Simulation summary

crystal  symmetry  case  theory  remark  result
RbNbF₃  Pm-3m, No. 221  cell parameters taken from RbVF₃  DFT (PBEsol)  doubtful: the cells may be in different spin or electronic states, so their differences needn't come from the stated change  highest Γ-point phonon frequency of the simulation cell 600.4 1/cm
SrNb₂O₆  C2/m, No. 12  -  r2SCAN+D3(BJ)-ATM  -  highest Γ-point phonon frequency of the simulation cell 860.5 1/cm
Sc₃Pt₂Ga  Immm, No. 71  -  MACE-MPA-0 (machine-learned potential)  -  highest Γ-point phonon frequency of the simulation cell 269.8 1/cm
Al3Rh3NiPd2Zn3  Imm2  -  MACE-MPA-0 (machine-learned potential)  -  highest Γ-point phonon frequency of the simulation cell 285.6 1/cm
LiFeZr₂O₆  R3, No. 146  -  hybrid DFT (HSE06)  -  highest Γ-point phonon frequency of the simulation cell 715.6 1/cm; maximum site-projected spin moment 4.189 μ_B
Sr₂PoS  P4/mmm, No. 123  -  DFT (r2SCAN)  -  highest Γ-point phonon frequency of the simulation cell 162.8 1/cm; mixing energy relative to SrPo and SrS in the Fm-3m structure 150.8 meV/atom
Au4S4IBr3  P1  -  r2SCAN+D3(BJ)  -  highest Γ-point phonon frequency of the simulation cell 425.1 1/cm; mixing energy relative to AuSBr and AuSI in the P-1 structure 0.679 meV/atom
PdPt₂Cu  P4/mmm, No. 123  -  DFT (PBEsol)  -  highest Γ-point phonon frequency of the simulation cell 248.6 1/cm